| Formula | Space group | Theory | Remark | Result |
|---|---|---|---|---|
| o-MAX TiMo₂AlC₂ | - | r2SCAN | - | maximum phonon frequency 725 1/cm; ⟨ω_ph⟩ 368 1/cm; θ_D (from mean phonon frequency) 706 K; largest frequency gap in the phonon band structure 169 1/cm; vibrational zero-point energy 68.4 meV/atom; c_v at 298 K 0.389 kJ/(kg K) |
| InGeSe | R-3m | r²SCAN with spin–orbit coupling | The undoped crystal's own electrons and holes change the coefficient by 10 μV/K or more up to 10¹⁸ per cm³ at 600 K and up to 10¹⁹ at 900 K, and the second set's often at heavier doping and lower temperature too. Those values hang on the gap, and on giving electrons and holes the same relaxation time. r2SCAN usually makes a gap too narrow. HSE06 gives these bands a gap of 0.72 eV | undoped electrical conductivity over relaxation time at 300 K 0.00033 ×10¹⁸ per Ω m s; undoped electrical conductivity over relaxation time at 600 K 0.046 ×10¹⁸ per Ω m s; undoped electrical conductivity over relaxation time at 900 K 0.30 ×10¹⁸ per Ω m s |
| PdTe₂O₅ | C2/c | r²SCAN+rVV10 | without LO-TO splitting | highest optical phonon frequency at Γ 785 1/cm |
| Cu3PSe2S2 | Pmn21 | r2SCAN | - | V/N 18.7 Å^3/atom |